{"formula": "Na₂H₄InO₄Cl", "sg": "#129", "xc": "MACE-MPA-0+D3(BJ) (machine-learned potential)", "remark": "without LO-TO splitting", "top zone-centre optical mode [cm^-1]": 3530}
{"formula": "TlBa₂PCl₂", "sg": "#187", "case": "-2.25% uniaxial strain along [1-100]", "xc": "PBEsol", "remark": "without LO-TO splitting", "top zone-centre optical mode [cm^-1]": 251}
{"formula": "GaMo₂C", "sg": "#187", "xc": "MACE-MPA-0 (machine-learned potential)", "remark": "without LO-TO splitting", "top zone-centre optical mode [cm^-1]": 498}
{"formula": "IrCo₃Au₄Te₈", "sg": "#166", "xc": "SevenNet-l3i5 (machine-learned potential)", "remark": "without LO-TO splitting", "top zone-centre optical mode [cm^-1]": 234}
{"formula": "RuNiZr₂", "sg": "#26", "xc": "MACE-MPA-0 (machine-learned potential)", "remark": "without LO-TO splitting", "top zone-centre optical mode [cm^-1]": 169}
{"formula": "AlGaInSb₃", "sg": "#8", "case": "+1.5% uniaxial strain along [001]", "xc": "r²SCAN", "remark": "without LO-TO splitting", "top zone-centre optical mode [cm^-1]": 309}
{"formula": "Cu₈Co₃", "sg": "#12", "xc": "EAM (force field)", "remark": "without LO-TO splitting", "top zone-centre optical mode [cm^-1]": 286}
{"formula": "Au₂SrP₂", "sg": "#139", "xc": "HSE06", "remark": "without LO-TO splitting", "top zone-centre optical mode [cm^-1]": 400}